LAK on r²SCAN geometries run on Ga2O3 (amorphous), Ga atom (bonded to 4 O; 2.76 Å from the defect) at interstitial H (charge -1; as a hydroxyl; nearest metals Ga at 2.4 Å, Ga at 2.4 Å, Ga at 2.8 Å, Ga at 3.2 Å and Ga at 3.4 Å) (remark: such values missed their lab check; a learned potential made the glass; metals trap two of the electrons, and in HSE06 such forms are almost never as stable as charge +1; includes a lasting rearrangement of the glass) finished: ⁷¹Ga C_Q = -6.6 MHz
DFT-r2SCAN run on amorphous In-Ga-Zn oxide (In:Ga:Zn = 3:1:2), Ga atom (bonded to 5 O at 1.83 to 2.25 Å), defect-free, quenched sample 7 (remark: such values missed their lab check; a learned potential made the glass) finished: ⁷¹Ga C_Q = -23.7 MHz, EFG asymmetry parameter η = 0.81
DFT-r2SCAN run on a-InGaZnO4 (low density, 4.75 g/cc), Ga atom (bonded to 4 O; 2.67 Å from the defect) at an O vacancy holding one H (charge +1; as H on metal; the missing O was bonded to 1 In and 2 Ga; nearest metals In at 2.0 Å, Ga at 2.7 Å, Ga at 2.9 Å, Zn at 3.2 Å and Zn at 3.3 Å) (remark: such values missed their lab check; a learned potential made the glass; includes a lasting rearrangement of the glass) finished: ⁷¹Ga C_Q = 27.3 MHz, EFG asymmetry parameter η = 0.41
HSE06 on r²SCAN geometries run on amorphous InGaZnO_x (In/Ga/Zn molar ratio 10/1/1), Ga atom (bonded to 4 O; to 5 O without the defect; 2.52 Å from the defect) at an O vacancy (charge +2; the missing O was bonded to 2 In, 1 Ga and 1 Zn; nearest metals Zn at 1.9 Å, In at 2.3 Å, In at 2.5 Å, Ga at 2.5 Å and Ga at 3.6 Å) (remark: such values missed their lab check; a learned potential made the glass) finished: ⁷¹Ga C_Q = 22.4 MHz
DFT-r2SCAN run on amorphous GaZnO_x (Ga/Zn = 5/1), Ga atom (bonded to 5 O; 3.60 Å from the defect) at an O vacancy (charge 0; the missing O was bonded to 3 Ga; nearest metals Ga at 1.4 Å, Ga at 1.5 Å, Ga at 2.1 Å, Ga at 3.2 Å and Ga at 3.3 Å) (remark: such values missed their lab check; a learned potential made the glass) finished: ⁷¹Ga C_Q = -9.8 MHz, EFG asymmetry parameter η = 0.68
HSE06 on r²SCAN geometries run on amorphous InGaO_x (In/Ga = 1/2), Ga atom (neighbours O at 1.83, 1.87 and 1.88 Å; H at 1.59 Å; nearest metal In at 2.86 Å; 1.59 Å from the defect) at an O vacancy holding two H (charge +2; as one H on metal and a hydroxyl; the missing O was bonded to 1 In and 2 Ga; nearest metals Ga at 1.8 Å, In at 2.1 Å, Ga at 2.2 Å, In at 3.3 Å and Ga at 3.6 Å) (remark: such values missed their lab check; a learned potential made the glass; the structure isn't a minimum in HSE06) finished: ⁷¹Ga C_Q = -20.1 MHz, EFG asymmetry parameter η = 0.45
HSE06 on r²SCAN geometries run on amorphous InGaZnO_x (In/Ga/Zn molar ratio 1/1/4), Ga atom (neighbours O at 1.79, 1.82 and 1.83 Å; H at 1.84 Å; nearest metal In at 3.15 Å; 1.84 Å from the defect) at an O vacancy holding one H (charge +1; as H on metal; the missing O was bonded to 2 Ga and 1 Zn; nearest metals Zn at 1.9 Å, Ga at 1.9 Å, Ga at 1.9 Å, Ga at 3.2 Å and Ga at 3.4 Å) (remark: such values missed their lab check; a learned potential made the glass) finished: ⁷¹Ga C_Q = 32.7 MHz, EFG asymmetry parameter η = 0.62
LAK on r²SCAN geometries run on amorphous InGaZnO_x (In/Ga/Zn molar ratio 1/3/2), Ga atom (bonded to 4 O at 1.79 to 1.88 Å), defect-free, quenched sample 3 (remark: such values missed their lab check; a learned potential made the glass; the sign means little, as η is near 1) finished: ⁷¹Ga C_Q = -16.0 MHz
DFT-r2SCAN run on amorphous InGaZnO_x (In/Ga/Zn molar ratio 1/3/6), Ga atom (bonded to 5 O; 2.33 Å from the defect) at interstitial H (charge +1; as a hydroxyl; nearest metals Ga at 2.3 Å, Zn at 2.5 Å, In at 2.6 Å, In at 2.9 Å and Ga at 2.9 Å) (remark: such values missed their lab check; a learned potential made the glass) finished: ⁷¹Ga C_Q = 14.6 MHz, EFG asymmetry parameter η = 0.82
DFT-r2SCAN run on amorphous GaZnO_x (Ga/Zn = 2/1), Ga atom (bonded to 4 O; 3.34 Å from the defect) at an O vacancy (charge 0; the missing O was bonded to 2 Ga and 1 Zn; nearest metals Ga at 1.5 Å, Ga at 1.7 Å, Zn at 2.2 Å, Ga at 3.2 Å and Ga at 3.3 Å) (remark: such values missed their lab check; a learned potential made the glass) finished: ⁷¹Ga C_Q = -12.9 MHz, EFG asymmetry parameter η = 0.57